Within PBEsol ΔSCF on HSE06 geometries, an N atom (bonded to 4 Ga at 1.90 to 2.05 Å; 5.2 Å from the defect's centre; 0.8 Å into the GaN from the interface at the N face (000-1) of GaN) at an N vacancy (charge +1; 5.9 Å into the GaN from the interface at the N face (000-1) of GaN) in a stack of GaN capped with SiO2 on its polar surfaces (remark: atoms' shifts narrowly missed their lab check; one small model of the interface) is found to have a ΔBE(N 1s) vs. the interior average of defect-free GaN of 0.21 eV, an initial-state contribution to the N 1s core-level shift relative to the mean line position inside defect-free GaN of 0.06 eV and a screening contribution to the N 1s core-level shift, referenced to the average inside the GaN without the defect of 0.15 eV.
Within r2SCAN ΔSCF on r2SCAN+rVV10 geometries, an N atom (bonded to 2 C and Al; accepting an H bond from N; one of 3 alike) of intact adsorbed Al(NMe2)3 on β-Si3N4(0001) (6.0 NH2/nm², 6.0 NH/nm²) (areal coverage of 0.67 per square nanometer) (remark: not checked against measurements) is found to have a N 1s BE shift referenced to N with 2 C and one Al as bonded neighbours in Al(NMe2)3 vapour of -2.22 eV, an initial-state part of the N 1s shift (relative to N bonded to 2 C and Al in gaseous Al(NMe2)3) of -1.36 eV and a final-state (screening) part of the N 1s shift (relative to N bonded to 2 C and Al in gaseous Al(NMe2)3) of -0.86 eV.
An N atom (bonded to 2 C and Hf, and to Ir of the surface; one of 2 alike) of intact adsorbed Hf(NMe2)4 on Ir(111)-(2×2)-O (θ = 1/4, fcc sites) (areal coverage of 0.98 per square nanometer) was studied in RPBE ΔSCF on r2SCAN+rVV10 geometries (remark: not checked against measurements), where its N 1s CLS (reference: N bonded to 2 C and Hf in gaseous Hf(NMe2)4, adsorbate-free surface WF added) equals 0.44 eV.
Within PBEsol ΔSCF on HSE06 geometries, an N atom (bonded to 3 Si at 1.62 to 1.75 Å; 5.5 Å into the amorphous Si3N4 from the interface) in a stack of Si3N4 on Si(111) (remark: atoms' shifts narrowly missed their lab check; one small model of the interface) is found to have a N 1s binding energy shift relative to the average inside the amorphous Si3N4 of 0.05 eV, an initial-state component of the nitrogen 1s chemical shift from the mean peak position inside the amorphous Si3N4 of -0.09 eV and a final-state contribution to the N 1s core-level shift relative to the mean line inside the amorphous Si3N4 of 0.14 eV.
Within HSE06 ΔSCF on r2SCAN geometries, the nitrogen–niobium complex (N_O–Nb_Sn) in rutile SnO2 (charge 0, atom: N with 1 Nb at 1.86 Å and 2 Sn at 2.08 to 2.11 Å, part of the defect) (remark: such values missed their lab check) is found to have a N 1s BE shift referenced to the nitrogen-on-oxygen defect with charge -1 of 1.13 eV.
Within PBEsol ΔSCF on r2SCAN geometries, the vacancy–hydrogen complex (Va_Ga–H_i) in alpha-GaN (charge -2, atom: N with 3 Ga at 1.86 Å, 2.1 Å from the defect) (remark: such values missed their lab check) is found to have a N 1s BE shift vs. pristine crystal of -2.03 eV.
Within PBEsol ΔSCF on r2SCAN+rVV10 geometries, an N atom (in C3H10HfNO2; bonded to 2 C and Hf) of the adsorbed product of the step O-Hf(NEtMe)2(OH)* + H2O → O-Hf(NEtMe)(OH)2* + HNEtMe (earlier: Hf(NEtMe)4 binds at O-H and loses NEtMe as HNEtMe, then H2O replaces the grafted group's NEtMe with OH, releasing HNEtMe) on (101)-oriented α-cristobalite SiO2 with a single-silanol surface concentration of 4.9 × 10¹⁴ cm⁻² (areal coverage of 0.61 per square nanometer) (remark: not checked against measurements; the product may have lower forms) is found to have a XPS chemical shift of N 1s referenced to N bonded to 2 C and one Hf in TEMAHf vapor of 0.65 eV.
An N atom (bonded to 3 Si at 1.71 to 1.80 Å; 0.0 Å from the defect's centre; 3.2 Å into the amorphous Si3N4 from the interface at the metal face (0001) of Al0.25Ga0.75N) at an N dangling bond (backed by two Si) (charge -1; 3.2 Å into the amorphous Si3N4 from the interface at the metal face (0001) of Al0.25Ga0.75N) in a stack of Al0.25Ga0.75N capped with Si3N4 on its polar surfaces was studied in r2SCAN ΔSCF on HSE06 geometries (remark: atoms' shifts narrowly missed their lab check; one small model of the interface; the defect has rebonded away from its first site), where its N 1s core-level shift relative to the same atom in the defect-free structure equals -1.03 eV.
An N atom (in C4H13AlN; bonded to 3 C and Al) of reacted AlH3(NEtMe2) (split into C4H13AlN (on Cu) and H (on Cu)) on bare Cu(111) (coverage 1.14 per nm²) was studied in r2SCAN ΔSCF on r2SCAN+rVV10 geometries (remark: not checked against measurements; other products may be lower; the hole is probably overscreened in this small cell), where its core-level N 1s binding-energy shift (relative to N bonded to 3 C and Al in gaseous AlH3(NEtMe2), after adding the adsorbate-free surface's work function) equals -0.27 eV and its final-state (screening) part of the N 1s shift (relative to N bonded to 3 C and Al in gaseous AlH3(NEtMe2), after adding the adsorbate-free surface's work function) equals -1.77 eV.
An N atom (in C4H12N2Si; bonded to 2 C and Si, and to Ru of the surface) of reacted SiH2(NMe2)2 (split into C4H13N2Si (on Ru) and H (on Ru)) on Ru(0001) (clean surface) (areal coverage of 0.99 per square nanometer) was studied in r2SCAN ΔSCF on r2SCAN+rVV10 geometries (remark: not checked against measurements; other products may be lower), where its core-level N 1s binding-energy shift (relative to N bonded to 2 C and Si in gaseous SiH2(NMe2)2, after adding the adsorbate-free surface's work function) equals -0.08 eV, its initial-state part of the N 1s shift (relative to N bonded to 2 C and Si in gaseous SiH2(NMe2)2, after adding the adsorbate-free surface's work function) equals 2.64 eV and its final-state (screening) part of the N 1s shift (relative to N bonded to 2 C and Si in gaseous SiH2(NMe2)2, after adding the adsorbate-free surface's work function) equals -2.72 eV.
An N atom (bonded to 1 H at 1.03 Å, 2 Si at 1.90 to 1.91 Å and 1 Ga at 2.11 Å; 4.0 Å from the defect's centre; 1.4 Å into the amorphous Si3N4 from the interface at the Ga face (0001) of GaN) at a Ga dangling bond (backed by three N) (charge +1; 1.1 Å into the GaN from the interface at the Ga face (0001) of GaN) in a stack of GaN capped with Si3N4 on its polar surfaces was studied in r2SCAN ΔSCF on HSE06 geometries (remark: atoms' shifts narrowly missed their lab check; one small model of the interface; includes this model's interface dipole), where its ΔBE(N 1s) vs. the interior average of defect-free GaN equals 2.15 eV.
An N atom (bonded to 2 C and Ti; N-C 1.45 Å, N-Ti 1.99 Å) of intact adsorbed Ti(NMe2)4 on clean (110) surface of RuAl (areal coverage of 1.00 per square nanometer) was studied in r2SCAN ΔSCF on r2SCAN+rVV10 geometries (remark: not checked against measurements; the hole is probably overscreened in this small cell; a charge-transfer final state, so the main line may lie higher), where its N 1s binding energy shift with respect to N bound to 2 C and one Ti in gas-phase TDMAT (work function of the adsorbate-free surface added) equals -0.42 eV and its final-state (screening) part of the N 1s shift (relative to N bonded to 2 C and Ti in gaseous Ti(NMe2)4, after adding the adsorbate-free surface's work function) equals -1.76 eV.
Within PBEsol ΔSCF on r2SCAN+rVV10 geometries, an N atom (in NH2; bonded to 2 H, and to 2 Mo of the surface) of the adsorbed product of the step NH3 → NH2* + H* (NH3 dissociates at a bond to H) on bare Mo(110) (coverage 0.89 per nm²) (remark: not checked against measurements; the product may have lower forms) is found to have a ΔBE(N 1s) vs. N bonded to 3 H in gas-phase NH3, after adding the work function Φ of the adsorbate-free surface of -2.65 eV.
The nitrogen–nitrogen complex (N_O–N_O) in α-Al2O3 (R-3c) (charge 0, atom: N with 1 N at 1.72 Å and 4 Al at 1.89 to 2.18 Å, part of the defect) was studied in r2SCAN ΔSCF (remark: such values missed their lab check), where its N 1s BE shift referenced to the nitrogen-on-oxygen defect with charge -1 equals 3.00 eV, its initial-state contribution to the N 1s core-level shift relative to substitutional N on the O site in charge state -1 equals 3.48 eV and its N 1s XPS shift due to final-state effects (referenced to nitrogen substituting for oxygen in the -1 charge state) equals -0.48 eV.
An N atom (in C8H25N4Zr; bonded to 2 C and Zr; one of 2 alike) of reacted Zr(NMe2)4 (turned into C8H25N4Zr (with H from the slab, on Ga and O)) on amorphous InGaZnO4 with 6.9 OH groups/nm² (areal coverage of 0.86 per square nanometer) was studied in PBEsol ΔSCF on r2SCAN+rVV10 geometries (remark: not checked against measurements; one small patch, and a learned potential made the glass; the surface is metastable, as it has a lower form; other products may be lower), where its N 1s XPS chemical shift referenced to nitrogen bonded to 2 C and Zr in gaseous tetrakis(dimethylamido)zirconium(IV) equals -0.60 eV.
An N atom (in C2H7NOZr; bonded to 2 C and Zr, and to Zr of the surface) of the adsorbed product of the step (O)2Zr(NMe2)2* + H2O → (O)2Zr(NMe2)(OH)* + HNMe2 (earlier: Zr(NMe2)4 binds at O-H and loses NMe2 as HNMe2, then the grafted group loses NMe2 as HNMe2 to another O-H) on ZrO2(-111) (monoclinic, hydroxylated, bridging OH at 4.5 nm⁻²) (areal coverage of 0.75 per square nanometer) was studied in PBEsol ΔSCF on r2SCAN+rVV10 geometries (remark: not checked against measurements; the product may have lower forms), where its N 1s XPS chemical shift referenced to nitrogen bonded to 2 C and Zr in gaseous tetrakis(dimethylamido)zirconium(IV) equals -0.63 eV.